Calculated properties

tetragonal Ti2Ta2Ru in I4/mmm by rev-vdW-DF2 (remark: doubtful: it includes the strain energy of another functional's geometry) => formation energy -0.26 eV per atom
tetragonal CuBS2 in I-42d, uniaxially strained by +3% along [001] by PET-MAD-S 1.6+D3(BJ) (machine-learned potential) => volume 14.0 Å³ per atom
Au2AgIn2Sn in P-4m2, -0.75% biaxial strain in the (001) plane by HSE12s => lowest optical phonon at the zone centre (negative if imaginary) 40.42 cm⁻¹
tetragonal Nb7Mo in I4/mmm by DFT-PBEsol (remark: without LO-TO splitting) => highest zone-center phonon 233 cm⁻¹
orthorhombic Mg2CdSc6Zn3 in Cmmm by DFT-r2SCAN => volume 20.5 Å³ per atom
TaIrCo4 in F-43m by DFT-PBEsol => bulk modulus 254 GPa
orthorhombic B4PAs2Sb in Pmm2 by DFT-HSE06 => calculated band gap 1.29 eV
trigonal CdS in P3_221 by HSE06+D3(BJ) (remark: doubtful) => calculated band gap 1.24 eV; vs observed: CdS (P63mc): band gap = 2.53 eV (298 K)
Rb2Ca2H4ClF in I4/mmm by DFT-r2SCAN => density 2.533 g/cm³, mean distance to the nearest neighbour 2.495 Å, lattice constant a 6.407 Å, lattice constant c 9.888 Å, mean distance from the Ca site to its 5 nearest neighbours 2.271 Å
monoclinic PbSnSeTe in C2/m by DFT-HSE06 => volume 30.7 Å³ per atom
tetragonal AgIn2AsS2 in I-4m2 by SOGGA11 => electron effective mass 0.11 electron masses
Ga2Se2S3 in C2/m by HSE06+D3(BJ) => bulk modulus 28 GPa
rock-salt SrO in Fm-3m, +3.6% shear strain between [001] and [110] by DFT-r2SCAN => mean distance to the nearest neighbour 2.585 Å, shortest distance from Sr to its first shell of neighbours 2.585 Å, longest distance from Sr to its first shell of neighbours 2.585 Å
tetragonal SrMo2Si2C in P4/mmm by SOGGA11 => formation energy -0.33 eV per atom
KNa2POS3 in Cm, at 1.5 GPa by r2SCAN+D3(BJ)-ATM => calculated band gap 3.54 eV
tetragonal Ra2SrHf2O7 in I4/mmm by HISS+SOC => electron effective mass 0.76 electron masses